Computed values

According to AM05, neutral antisite aluminum on the strontium sublattice in Al4 Ni1 Pt3 Sr2 [P-4m2, no. 115] (30 atoms/cell) has a density of electronic states g(E) within roughly 0.4 eV on either side of the Fermi level of 0.530 states/eV per atom.

According to r2SCAN+SOC, Cd substituting for Mg (next to 4 Mg and 12 Zn) in Mg3TiZn8 [P3m1] (1 in 9) (remark: doubtful: it includes the strain energy of another functional's geometry) has a ΔE_sub of 0.34 eV.

At the DFT-PBEsol level, the (110) facet of Pd8 Te1 [I4/mmm, no. 139] (11.7 Å thick) shows a work function φ of 5.07 eV.

At the r2SCAN+rVV10 level, the (010) surface of Ni3AgSn3 [Cm] (4.1 Å film) shows a density of electronic states g(E) within roughly 0.2 eV on either side of the Fermi level of 0.756 states/eV per atom.

At the DFT-HSE06 level, C3 Nb3 Ta1 [Cmcm, no. 63] shows a cell volume per atom of 12.3 Å^3/atom.

At the SOGGA level, Pb substituting for Ge in Ba2GeSe4 [P21/m] (1 in 4) shows a calculated largest energy gap near the Fermi level of 0.957 eV and a calculated occupied-unoccupied gap of 0.957 eV.

At the PET-MAD-S 1.6 (machine-learned potential) level, the (010) facet of Cd2 Mg1 S5 Zn2 [Cm, no. 8] (5.9 Å thick) shows a specific surface energy of 0.55 J/m2.

According to DFT-PBEsol, the (110) facet of Al5 Co1 Cu1 Pt1 [P4mm, no. 99] (6.0 Å thick) has a work function φ of 4.69 eV.

According to DFT-PBEsol, a neutral O vacancy (site 3 of 3) in TlPO3 [P21/c] (40-atom cell, from the pure elements) has a ΔEf of 3.66 eV.

According to HSE06+D3(BJ), gallium incorporated on the mercury sublattice in Hg2 S3 Zn1 [C2, no. 5] (doped with 12.5% gallium) (remark: doubtful: the moment doesn't fit the electron count, so bands are partly filled on this k-mesh) has a calculated largest energy gap near the Fermi level of 1.199 eV, a calculated occupied-unoccupied gap of 0.000 eV, a total magnetization of the cell of 0.500 Bohr magnetons and a maximum local spin moment of 0.134 Bohr magnetons.

According to DFT-r2SCAN, zinc incorporated on the lithium sublattice in As1 K1 Li2 [Pmmn, no. 59] (substituted fraction x = 1/32) has a lattice parameter a of 4.441 Å, a unit-cell parameter b of 6.638 Å, a cell parameter along the c axis of 6.349 Å, a mean dopant-site bond length (CN = 6) of 2.652 Å and a relative variation of the volume per atom of 0.566 %.

At the DFT-r2SCAN level, titanium incorporated on the tantalum sublattice in AlB2-type TaB2 (substituted fraction x = 1/8) shows a lattice parameter a of 3.084 Å, a cell parameter along the c axis of 3.292 Å, a mean dopant-site bond length (CN = 12) of 2.408 Å and a relative variation of the volume per atom of -0.816 %.